Computed values

r2SCAN+rVV10 predicts that SiH3(NiPr2) adsorbed on dehydrated a-SiO2 with strained, exposed Si sites and a free OH density of 1.4 nm⁻² (undissociated, 0.69 molecules/nm²) (remark: one small patch, and a learned potential made the glass; the surface is metastable, as it has a lower form; at best metastable, as a reacted form is lower in r2SCAN+rVV10) has a deformation energy of the surface of 1.31 eV, a deformation energy of the adsorbate of 0.69 eV, an interaction energy of the deformed adsorbate and surface of -3.50 eV and a nonlocal dispersion term of the adsorption energy of -0.57 eV.